DFT results

ωB97M-V/SMD//B3LYP-D4 with no outer waters and a literature proton hydration energy predicts that C₂H₆NO₂⁺ = C₂H₅NO₂ + H⁺ in aqueous solution (ligand, in any protonation state: acetohydroxamate) (remark: this method missed its lab check; the method's mean absolute error on like measurements is 3.0 log units) has a pKa at 25 °C of -6.3 and a standard Gibbs energy of reaction at 25 °C of -36.0 kJ/mol.
LC-ωPBE-D3(BJ)/SMD//B3LYP-D4 with no outer waters and a literature proton hydration energy predicts that the aqueous equilibrium [WO2(H3SiO4)(OH)(H2O)2] ⇌ [WO3(H3SiO4)]⁻ + 2 H2O + H⁺ (ligand, in any protonation state: silicate) (remark: the same calculation in ωB97M-V/SMD missed its lab check; the method's mean absolute error on like measurements is 4.1 log units) has a pKa at 25 °C of 2.2.
LC-ωPBE-D3(BJ)/SMD//B3LYP-D4 with no outer waters and a literature proton hydration energy predicts that the aqueous equilibrium C4H15N3²⁺ ⇌ C4H14N3⁺ + H⁺ (ligand, in any protonation state: diethylenetriamine) (remark: the same calculation in ωB97M-V/SMD missed its lab check; the method's mean absolute error on like measurements is 3.8 log units) has a pKa at 25 °C of 9.0.
ωB97M-V/SMD//B3LYP-D4 with no outer waters and a literature proton hydration energy predicts that the reaction [NbOF₂(OH)₂(H₂O)]⁻(aq) ⇌ [NbOF₂(OH)₃]²⁻(aq) + H⁺(aq) (remark: this method missed its lab check; the method's mean absolute error on like measurements is 4.1 log units) has a pKa at 25 °C of 11.1 and a standard Gibbs energy of reaction at 25 °C of 63.1 kJ/mol.